First-principles data

## homogeneous gas reaction in which HfF4 and SnCl4 swap ligands to yield HfClF3 and SnCl3F
ωB97X-D3(BJ) results
new Hf–Cl bond length in the first product: 2.34 Å
Mayer bond order (MBO) of the newly formed Hf–Cl bond in the first product: 1.08
Hirshfeld atomic charge of hafnium in product 1: 0.96 e
newly formed Sn–F bond distance in product 2: 1.89 Å
Mayer bond order of the second product's new tin–fluorine bond: 0.87
Sn Hirshfeld charge (product 2): 0.65 e